Calculated properties

| formula | case | method | remark | reverse activation barrier from the separately adsorbed products [eV] |
|---|---|---|---|---|
| the reaction CH3CH2I* → CH3CHI* + H* on Mo(110) precovered with 5.3 Br per nm² | 1.12 nm² cell | r2SCAN+rVV10//rev-vdW-DF2 | the same calculation in rev-vdW-DF2 missed its lab check on clean surfaces' barriers; an adsorbed state may be short-lived; the layer rearranges into a higher form than its reference, and a lower one may exist; the path may rise further; only an estimate, as no saddle converged; further bonds break past the saddle; the top lies below the separated reactants or products | -1.87 |